compound	case	method	remark	D_0 [eV]
gas-phase dissociation IrCp(NCMe) → IrCp + MeCN	NCMe: acetonitrile	PBE0-D3(BJ)//ωB97X-D3(BJ)	not checked against measurements	3.15
gas-phase dissociation PtCpMe3 → PtCpMe2 + CH3	-	B2GP-PLYP-D3(BJ)//ωB97X-D3(BJ)	not checked against measurements	2.31
gas-phase dissociation CrO2H(NMe2) → CrO2H + NMe2	-	B2GP-PLYP-D3(BJ)//ωB97X-D3(BJ)	not checked against measurements; the double hybrid and the other functionals disagree; spin-contaminated	5.96
gas-phase dissociation Hf(NMe2)(OH)3 → Hf(NMe2)(OH)2 + OH	-	CCSD(T)//ωB97X-D3(BJ)	not checked against measurements	5.63
gas-phase dissociation FeCpEt(CO)2 → FeEt(CO)2 + Cp	-	r²SCAN-D4//ωB97X-D3(BJ)	not checked against measurements	3.21
the gas-phase dissociation Mo(CO)5(SMe2) → Mo(CO)4(SMe2) + CO	-	B2GP-PLYP-D3(BJ)//ωB97X-D3(BJ)	not checked against measurements	1.64
gas-phase dissociation NbCl4(OSiMe3) → NbCl4 + OSiMe3	-	r²SCAN-D4//ωB97X-D3(BJ)	not checked against measurements	4.07
gas-phase dissociation TeMe(OtBu) → TeMe + OtBu	-	ωB97M-V//ωB97X-D3(BJ)	not checked against measurements	2.15
gas-phase dissociation GaMe2(tBu) → GaMe2 + tBu	-	CCSD(T)//ωB97X-D3(BJ)	not checked against measurements	2.86
removal of NH2 from gaseous Mn(NH2)(CO)3 to leave Mn(CO)3	-	CCSD(T)//ωB97X-D3(BJ)	not checked against measurements; some of this molecule's thresholds have a large triples correction; spin-contaminated	3.83
gas-phase dissociation P(OH)(OiPr)2 → P(OiPr)2 + OH	-	B2GP-PLYP-D3(BJ)//ωB97X-D3(BJ)	not checked against measurements	4.37
gas-phase dissociation Ti(vinyl)(NMe2)3 → Ti(NMe2)3 + C2H3	-	PBE0-D3(BJ)//ωB97X-D3(BJ)	not checked against measurements	3.07
removal of CO from gaseous Cr(CO)4(PF3) to leave Cr(CO)3(PF3)	-	B2GP-PLYP-D3(BJ)//ωB97X-D3(BJ)	not checked against measurements	1.93
the gas-phase dissociation Fe(CO)3(thf) → Fe(CO)2(thf) + CO	thf: tetrahydrofuran	r²SCAN-D4//ωB97X-D3(BJ)	not checked against measurements	1.76
gas-phase dissociation Ta(NMe2)2 → Ta(NMe2) + NMe2	-	CCSD(T)//ωB97X-D3(BJ)	not checked against measurements	4.02
the gas-phase dissociation MgCp(vinyl) → Mg(vinyl) + Cp	-	PBE0-D3(BJ)//ωB97X-D3(BJ)	not checked against measurements	3.49